Calculated properties

With HSE06, we obtain for Te on Si's site next to interstitial O in diamond cubic Si in Fd-3m an ε(+1/+2) − Ev of 0.78 eV, an Ec − ε(+1/+2) of 0.36 eV, an ε(0/+1) − Ev of 1.05 eV and an Ec − ε(0/+1) of 0.09 eV. With HSE06, we obtain for an interstitial H atom (H(i)) in BeAs2 in C2/c, no. 15 (remark: further charges may be stable) an ε(−1/+1) − Ev of 0.74 eV and an Ec − ε(−1/+1) of 0.27 eV. Calculations on a Li monovacancy (V(Li)) in Na2Li(NH2)3 in P42/m, no. 84 with DD-RSH-CAM (remark: further charges may be stable) yield an ε(−1/0) − Ev of 2.25 eV and an Ec − ε(−1/0) of 3.95 eV. Calculations on the Zn self-interstitial (Zn(i)) in ordered Cd0.25Zn0.75Se in P-4m2, no. 115 with HSE06 (remark: further charges may be stable) yield an ε(0/+2) − Ev of 1.88 eV and an Ec − ε(0/+2) of 0.23 eV.